Computed values

When a (11-20)-oriented surface of hexagonal cesium trichlorovanadate(II) (14.4 Å film) is calculated with HSEsol (remark: not the ground state; doubtful: it includes the strain energy of another functional's geometry), the surface energy σ is 0.16 J/m². We ran GGA-PBEsol on PbYb(110) (space group P4/mmm, #123) (10.0 Å film) (remark: doubtful) and found that its N(E) within ~0.2 eV of E_F is 1.193 states/eV per atom. When OsRuTe4 (space group P2/m, #10) is calculated with r²SCAN, the atomic volume is 23.2 Å^3/atom. When AgAu4Ni (space group P4/mmm, #123) is calculated with PET-OMat-S (machine-learned potential), the atomic volume is 16.7 Å^3/atom. We ran BEEF-vdW on ordered Zr0.5Ti2.5Pt2Ni (space group Pm, #6) and found that its N(E) within ~0.4 eV of E_F is 0.851 states/eV per atom. We ran HISS on the Fe_{B} defect (6-fold site) in alpha-elemental boron (space group R-3m, #166) (1 in 48) and found that its calculated widest gap in the density of states around E_F is 1.515 eV, its calculated energy of the lowest unoccupied state relative to the highest occupied state is 1.515 eV, its net μ_spin per cell is 1 μB and its largest single-site spin moment (m_max) is 0.836 μB. Experiment gives undoped B (phase not stated) a band gap of 1.45 eV. We ran r²SCAN on the V_{O}× defect in Ga2Y4O (space group I4/mmm, #139) (35-atom cell) and found that its N(E) within ~0.4 eV of E_F is 0.458 states/eV per atom. When the Sr_{K} defect in Ba2KO6I (space group R-3, #148) (1 in 4) is calculated with PBEsol+D3(BJ)-ATM, the calculated widest gap in the density of states around E_F is 2.609 eV and the calculated energy of the lowest unoccupied state relative to the highest occupied state is 0.000 eV. When the (110) surface of ScPdAuZn (space group F-43m) (11.3 Å film) is calculated with HISS+SOC (remark: doubtful: it includes the strain energy of another functional's geometry), the surface energy σ is 1.25 J/m². When PbIn2HgI4 (space group C2/m, #12) is calculated with PET-OMat-S+D3(BJ) (machine-learned potential), the atomic volume is 37.6 Å^3/atom. We ran HSE on a neutral Pt-on-Sc antisite in ScPt5P (space group P4/mmm) (28-atom cell) and found that its N(E) within ~0.4 eV of E_F is 0.306 states/eV per atom. We ran GGA-PBEsol on Zn6Cu2Mn(010) (space group C2/m, #12) (7.6 Å film) (remark: not the ground state) and found that its E_vac − E_F is 4.43 eV. When the Pb_{Cu} defect in chalcopyrite CuBS2 (1 in 8) is calculated with r²SCAN+rVV10, the substitutional energy is 4.66 eV. When Zn2GeTe4(101) (space group I-42m, #121) (5.3 Å film) is calculated with HSEsol, the calculated minimum direct band gap is 2.149 eV. When an ultrathin sheet of Mo2WS6 (space group Cm, #8) (2 layers) is calculated with rVV10, the average electron effective mass is 0.43 m_0. When a neutral vanadium-on-Cr antisite defect in CrV2Ti (space group P4/mmm, #123) (32-atom cell, from the pure elements) is calculated with SOGGA11 (remark: doubtful: it includes the strain energy of another functional's geometry), the E_form is 0.32 eV.